Simulation summary

PBEsol predicts that Fe₁₃Mn₃ in P4/mmm (+0.75% isotropic strain within the (001) plane) has a lattice strain perpendicular to the (001) planes of -0.792 %.
SevenNet-0 (machine-learned potential) predicts that lithium tetrafluoroaluminate (LiAlF₄) in R3̄m has an E_form of -3.06 eV/atom.
rSCAN gives WSbCl in P6̄m2 a density of states within about 0.2 eV of the Fermi energy of 0.622 states/eV per atom.
PET-OMat-S (machine-learned potential) gives TaPtAl₂ in I4/mmm a bulk modulus B_0 of 164 GPa.
PBE predicts that Zr₃Si₃N₈ in R3 (ε_[0001] = -1%, uniaxial) has a ⟨ε_⊥⟩ of 0.306 %.
PET-OMAD-S (machine-learned potential) gives ordered Sc₀.₅Ga₀.₅N in P4/mmm (constrained to the ScInN₂ lattice) a C44 of 128.2 GPa.
r2SCAN predicts that Zn₂PdAl in F4̄3m has a mean atomic volume of 14.2 Å3/atom.
HSE06@PBE predicts that zinc-blende SiGe in F-43m (at 3 GPa) has a calculated electronic band gap of 1.01 eV. As measured, Si0.5Ge0.5 (alloy, amorphous) has an optical gap of 1.45 eV (film, hydrogenated a-Si,Ge:H, about 50 at.% Ge, glow discharge, Tauc plot).
PBEsol gives MnFe6Pt2Ni in P4mm (remark: doubtful) a mean atomic volume of 11.9 Å3/atom.
LDA predicts that IrV2RuO6 in R3 has a density of states within about 0.2 eV of the Fermi energy of 0.652 states/eV per atom, a spin polarization ratio near the Fermi energy of 99.90 % and a largest on-site spin moment of 1.450 μ_B.
SevenNet-0 (machine-learned potential) predicts that ordered Sn₀.₅GeSi₁.₅N₄ in C2 has an elastic Debye temperature θ_D of 646.7 K.
PBEsol gives SrPd2Sb2 in I4/mmm (on the lattice of SrPd2As2) a density of states within about 0.2 eV of the Fermi energy of 0.316 states/eV per atom.